Crystal  Symmetry  Case  Method  Remark  Result
Ca2 Cl2 O2 Zn1  I4/mmm  -  PBEsol+D3  -  mh* (harmonic average over directions) 0.696 m_0
IrP2 (iridium diphosphide)  P2_1/c  -  LDA  doubtful  mh* (harmonic average over directions) 0.444 m_0
Ba3SrZr2O8  Amm2  -  PBE  doubtful  mh* (harmonic average over directions) 1.533 m_0
Cd2 Mg1 Te3  I-4m2  -  PBEsol  -  mh* (harmonic average over directions) 0.231 m_0; shear modulus (VRH average) 13.15 GPa; Young's modulus E in the Hill approximation 35.52 GPa; elastic constant C11 61.53 GPa; elastic constant C12 24.03 GPa
Cd5 Pb1 S5 Se1  P3m1  under 0.5 GPa pressure  r²SCAN  -  mh* (harmonic average over directions) 0.453 m_0
Ge1 Pb4 Se1 Te4  R3m  under biaxial strain of +1.6% in the (0001) plane, other dimensions fixed  PBEsol  doubtful  mh* (harmonic average over directions) 0.123 m_0
B1 Ga1 P2  R3m  -  r²SCAN  -  mh* (harmonic average over directions) 0.260 m_0
La1 O7 Sc1 Si2  C2  (001) biaxial strain, ε = -2%  PBE  doubtful  mh* (harmonic average over directions) 2.117 m_0
Hf2 K1 O6 Sc1  Amm2  under 5 GPa pressure  GLLB-SC  -  mh* (harmonic average over directions) 2.029 m_0
Ag1 Cl2 Cu1  P3m1  (0001) biaxial strain, ε = +3.6%  PBEsol  doubtful: the gap is so narrow that the bands may be inverted  mh* (harmonic average over directions) 0.675 m_0
Ag1 H2 Li1  Pmn2_1  -  PBE  -  mh* (harmonic average over directions) 0.394 m_0
Al1 Li2 O4 Sc1  P-3m1  -  revPBE  -  mh* (harmonic average over directions) 1.112 m_0